At the DFT-r2SCAN level, LiScPtAl intermetallic (#216) shows a permittivity at 633 nm (ε1) of 16 and a permittivity at 633 nm (ε2) of 1.8.
According to DFT-r2SCAN, MgTiPd14 intermetallic (#123) has a permittivity at 633 nm (ε1) of -14 and a permittivity at 633 nm (ε2) of 27.
At the DFT-r2SCAN level, CaLa8Co2 intermetallic (#12) shows a permittivity at 633 nm (ε1) of -6.1 and a permittivity at 633 nm (ε2) of 24.
According to DFT-r2SCAN, YMg4Ag intermetallic (#51) has a permittivity at 633 nm (ε1) of -16 and a permittivity at 633 nm (ε2) of 19.
At the DFT-r2SCAN level, Sc6AsP2Te3 (#12) shows a permittivity at 633 nm (ε1) of 6.3 and a permittivity at 633 nm (ε2) of 9.4.
At the DFT-r2SCAN level, ZrTa5 (Cmmm) shows a permittivity at 633 nm (ε1) of -6.7 and a permittivity at 633 nm (ε2) of 7.4.
According to DFT-r2SCAN, the ruthenium palladium arsenide RuPdAs (#216) has a permittivity at 633 nm (ε1) of -3.9 and a permittivity at 633 nm (ε2) of 15.
According to DFT-r2SCAN, SrCa2MgAg4 intermetallic (#166) has a permittivity at 633 nm (ε1) of -12 and a permittivity at 633 nm (ε2) of 10.